First-principles data

reaction Ir(CH2CHCH2)(CO)3(g) + 7 H2O2(g) → Ir(s) + 3 CO2(g) + 3 CO(g) + 3/2 H2(g) + 8 H2O(g) by ωB97M-V with measured sublimation enthalpies (remark: this method missed its lab check) → ΔH(298 K) of reaction -21.74 eV